DFT results

Crystal & Case & Functional & Remark & Result \\
\hline
the gas-phase reaction GeMe3(NEt2) → GeMe2(NEt2) + Me & - & PBE0-D3(BJ) & - & ΔH$_{diss}$(298 K) of the bond 310.6 kJ/mol; reaction entropy change at 298 K, 1 bar 163 J/(mol K) \\
hydrogen-passivated Si(100)-2×1 surface with one hydrogen atom on each dimer atom & etch step (*Si)2(*SiH)SiF + HF(g) + H2O(g) → (*Si)2SiF2 + *SiH2 + H2O(g) (HF breaking the Si-Si dimer bond, with H2O as the proton's relay; doped with P; P in place of a subsurface Si, two bonds from the site), supercell cross-section 1.18 nm² & RPBE//r2SCAN+rVV10 & not checked against measurements; a state is metallic, and so sensitive to the k-mesh; for very heavy doping, and the dopant's effect is uncertain by about 0.1 eV & E(separated products) − E(separated reactants) -0.80 eV; energy of the adsorbed products relative to the separated reactants -0.79 eV; desorption energy of the gas-phase product -0.01 eV \\
C$_2$H$_6$ adsorbate on non-crystalline SiO$_2$ with an areal density of 4.1 OH groups per nm² & non-dissociative adsorption, θ = 0.69 nm⁻² & r2SCAN+rVV10 & one small patch, and a learned potential made the glass; the surface is metastable, as it has a lower form & closest nonbonded contact between adsorbate C and surface H 2.37 Å; largest change in C–H bond distance upon adsorption 0.004 Å; largest change in C–C bond distance upon adsorption 0.003 Å \\
S_Se in free-standing monolayer 1T-ZrSe$_2$ & - & r2SCAN+rVV10 & such values missed their lab check & trap level E$_t$ − E$_v$ (0/2+) -0.74 eV; trap depth E$_c$ − E$_t$ (0/2+) 1.58 eV; ε(+2/0) vs. vacuum -6.73 eV \\
Te-substituted Pca2₁ Hf$_{0.5}$Zr$_{0.5}$O$_2$, 12.5% of cation sites & mechanically free, single Hf$_{14}$Zr$_{14}$Te$_4$O$_{64}$ SQS, monodomain, long axis as 1, polarization as 3, sign of P taken from the fluorite reference & r2SCAN+rVV10 & not checked against measurements & stiffness tensor element c$_{44}$ 92 GPa; stiffness tensor element c$_{55}$ 94 GPa; stiffness tensor element c$_{66}$ 115 GPa \\
dissociative (e,2e) reaction of gas-phase ZrCl$_3$(OSiH$_3$) leading to neutral ZrCl$_3$ and structurally rearranged SiH$_3$O⁺ & - & r2SCAN-D4//ωB97X-D3(BJ) & not checked against measurements & thermochemical threshold at 0 K 11.93 eV \\
gas-phase ion-pair formation e⁻ + MoCpCl → MoCl⁺ + Cp⁻ + e⁻ & - & r2SCAN-D4//ωB97X-D3(BJ) & not checked against measurements & thermochemical threshold at 0 K 10.22 eV \\
amorphous InGaZnO4 of low density (4.75 g/cm³) & O atom (neighbours Ga at 1.85 Å (which has 3 O), In at 2.05 Å (5 O), In at 2.14 Å (5 O); 5.68 Å from the defect) at an O vacancy holding one H (charge 0; as H on metal; the missing O was bonded to 1 Ga and 3 Zn; nearest metals Ga at 1.6 Å, Zn at 1.8 Å, Zn at 2.2 Å, Zn at 3.7 Å and Zn at 3.8 Å) & LAK on r2SCAN geometries & a learned potential made the glass; this form is never the stable one in HSE06 & atomic s spin population ρ$_s$ in the PAW sphere 0.007 electrons; p spin population ρ$_p$ inside the atom's PAW sphere 0.047 electrons \\
near-interface N-Ga3 dangling bond for Al$_2$O$_3$ on GaN(0001) & 1.1 Å into the GaN from interface 2, the N face, (000-1), of GaN against Al2O3, total charge 0, reaction: among the atoms of N• + H2, a step that breaks N-H and forms N-H & HISS & one path at one site in one model; a more direct path may be much lower; the dangling bond's spin starts on another atom; not checked against measurements & E$_a$,fwd 0.56 eV; E$_{TS}$ − E$_{FS}$ 0.56 eV \\
aqueous cleavage of the Zn-O bond of Zn(OH)(H2O)2-OSn(OH)3 (a cluster model of an oxide of In, Ga, Zn or Sn, such as IGZO or ITO) by water & neat H₂O, hydrolytic route, 3 added explicit H₂O & ωB97M-V/SMD//B3LYP-D4 & this method missed its lab check; the metal has fewer neighbors than in many solids, so may react far more easily than its film; the metal may hold too few waters; ωB97M-V's barriers on metals are below measured ones; forms with a further bridge, which can be much lower, were left out & gas-phase electronic term ΔE‡_gas of the Gibbs energy of activation at 25 °C 51.6 kJ/mol; implicit solvation contribution to the free energy barrier at 25 °C -31.6 kJ/mol; ZPE contribution to ΔG‡ at 25 °C 0.6 kJ/mol; thermal enthalpy component of the free energy barrier at 25 °C -3.0 kJ/mol; activation entropy term −TΔS‡ at 25 °C 6.5 kJ/mol \\
bare W(110) & F atom (in F4Mo; bonded to Mo) of reacted MoF6 (split into F4Mo (on W) and 2 × F (on W)), coverage 0.88 per nm² & r2SCAN on r2SCAN+rVV10 geometries & other products may be lower & ground-state q$_{Bader}$(F) -0.62 e; Bader charge on F in the core-hole state, including the charge of the hole 0.01 e; number of electrons gained by the adsorbate on core-hole formation from Bader analysis, which overestimates the charge transfer 0.77 \\
4H-silicon carbide & Si-site Sc neighboring a native C interstitial, 4H structure, net charge -2, Cs-symmetric geometry & PBEsol at r2SCAN's lattice & - & d(C–C) at the defect 1.383 Å \\